DFT results

r²SCAN with HSE06 band edges predicts that TiGe2 on InP(001) (remark: this method failed a lab check: a barrier's change between two contacts on one III–V crystal; this method failed a lab check: a barrier's change between two nitrides or other such compounds on Si or Ge) has an electron barrier of 0.314 eV and a hole barrier of 1.02 eV.

r²SCAN+rVV10 gives P-3m1 Sc2C(0001) on I-42d SiO2(101) a shortest distance across of 2.07 Å.

r²SCAN+rVV10 gives orthorhombic Ba<sub>2</sub>ZnSb<sub>2</sub>(010)/tetragonal Ba<sub>2</sub>HfS<sub>4</sub>(001) a work of separation of 0.868 J/m², a shortest distance across of 3.06 Å and an interface dipole of -0.0575 eV.

r²SCAN+rVV10 predicts that orthorhombic Nb<sub>2</sub>C(100)/trigonal MgAl<sub>2</sub>C<sub>2</sub>(10-11) (remark: this method failed a lab check: work of separation) has a work of separation of 2.95 J/m².

r²SCAN+rVV10 predicts that β′-TaRu(101)/monoclinic ZnWO<sub>4</sub>(010) has a shortest distance across of 2.03 Å and an interface dipole of 0.571 eV.

r²SCAN+rVV10 gives Im-3m W(111) on Pnma Sb2S3(100) a shortest distance across of 2.29 Å and an interface dipole of -0.482 eV.

r²SCAN+rVV10 predicts that olivine-type BeAl<sub>2</sub>O<sub>4</sub>(101)/hexagonal WSe<sub>2</sub>(0001) has a work of separation of 0.421 J/m², a shortest distance across of 2.36 Å and an interface dipole of 0.263 eV.

r²SCAN+rVV10 gives I4/m Ti5Se4(110) on I4/mmm Li2CN2(100) (remark: this method failed a lab check: work of separation) a work of separation of 0.538 J/m².

r²SCAN+rVV10 with HSE06 band edges predicts that the L12 NbRh<sub>3</sub>(100)/chalcopyrite CuAlTe<sub>2</sub>(001) interface (remark: this method failed a lab check: a barrier's change between two metals on one substrate) has an electron barrier of 1.76 eV and a hole barrier of 0.355 eV.

r²SCAN+rVV10 gives hexagonal Re(0001)/rhombohedral RbHoSe<sub>2</sub>(0001) a shortest distance across of 3.48 Å and an interface dipole of 3.24 eV.

r²SCAN+rVV10 predicts that MoSi2-type TaNi<sub>2</sub>(110)/hexagonal Ru(10-10) has a work of separation of 5.85 J/m², a shortest distance across of 2.54 Å and a contact potential of 0.0178 eV.

r²SCAN+rVV10 predicts that cubic TiRu(110)/hexagonal Pt<sub>2</sub>Si<sub>3</sub>(0001), lattice match 2 has a work of separation of 4.01 J/m², a shortest distance across of 2.33 Å and a contact potential of 0.240 eV.